Calculated properties

Calculations on Xe in No. 225 (at p = 4.5 GPa) with rVV10 yield a conduction-band effective mass of 0.43 m_0.

With DFT (PBEsol), we obtain for Ca₈Te₃SeF₈ in No. 12 (remark: doubtful) a conduction-band effective mass of 1.24 m_0.

Calculations on GaAl₃P₄S₁₂Se₄ in No. 1 ((001) biaxial strain, ε = -0.5%) with r2SCAN meta-GGA yield a conduction-band effective mass of 0.81 m_0.

Calculations on SnNa₂MgSe₄ in No. 82 with MGGAC yield a conduction-band effective mass of 0.39 m_0.

With r2SCAN meta-GGA, we obtain for AgYTeSe in No. 10 (remark: doubtful) a conduction-band effective mass of 0.36 m_0.

Calculations on HfLu₂SrO₆ in No. 148 with HSE06 hybrid DFT yield a conduction-band effective mass of 0.44 m_0.

With DFT (PBEsol), we obtain for TiCdK₂O₄ in No. 82 (shear strain of +1.12% between the [001] and [110] directions) a conduction-band effective mass of 0.67 m_0.

With HSE06 hybrid DFT, we obtain for Co₄P₄Se₃S in No. 146 (remark: doubtful: two programs disagree under PBEsol) a conduction-band effective mass of 1.77 m_0.

Calculations on Ba₄SbTe₂I in No. 67 with r2SCAN meta-GGA yield a conduction-band effective mass of 0.37 m_0.

With DFT (PBEsol), we obtain for InSiO₃ in No. 162 (keeping the InGeO₃ lattice) a conduction-band effective mass of 0.24 m_0.

Calculations on BeMg₃N₂O in No. 123 with PBEsol+U yield a conduction-band effective mass of 0.24 m_0.

Calculations on AlCdCuSe₃ in No. 8 with DFT (PBEsol) (remark: doubtful: the gap is so narrow that the bands may be inverted) yield a conduction-band effective mass of 0.06 m_0.

Calculations on Sr3NbN3 in Cmcm (on the lattice of Ca3NbN3) with vdW-DF-cx yield a conduction-band effective mass of 0.67 m_0.

With vdW-DF3-opt1, we obtain for ZrSrSbPO₈ in No. 8 a conduction-band effective mass of 0.84 m_0.

Calculations on ZnN₆ in No. 5 ((010) biaxial strain, ε = +2.4%) with r2SCAN meta-GGA (remark: doubtful) yield a conduction-band effective mass of 1.27 m_0.

Experiment gives unstrained ZnO (hexagonal, P63mc) an electron mass of 0.27 m_e (300 K). Calculations on wurtzite ZnO in P63mc (-2.4% biaxial strain in the (10-10) plane) with HSE06 hybrid DFT yield a conduction-band effective mass of 0.25 m_0.

With r2SCAN meta-GGA, we obtain for Cd8Mg2SeSTe8 in P1 (at 1.5 GPa) a conduction-band effective mass of 0.13 m_0.

With r2SCAN meta-GGA, we obtain for Sr2CaZr3O9 in Pm a conduction-band effective mass of 0.76 m_0.

With LDA (VWN), we obtain for RhLiSe₂ in No. 164 (remark: doubtful) a conduction-band effective mass of 0.25 m_0.

With DFT (PBEsol), we obtain for Nb₂CaO₆ in No. 12 a conduction-band effective mass of 1.17 m_0.

With DFT (PBEsol), we obtain for RhAgRb₂F₆ in No. 225 a conduction-band effective mass of 0.92 m_0.

With DFT (PBEsol), we obtain for CsY2TlTe4 in P-6m2 (+1.2% biaxial strain in the (0001) plane) a conduction-band effective mass of 0.50 m_0.

Calculations on Sn2Pb2SSe3 in P3m1 (at 3 GPa) with DFT-LDA yield a conduction-band effective mass of 0.18 m_0.

Calculations on CaZrSeO6 in P312 (-1.6% biaxial strain in the (11-20) plane) with r2SCAN meta-GGA yield a conduction-band effective mass of 0.57 m_0.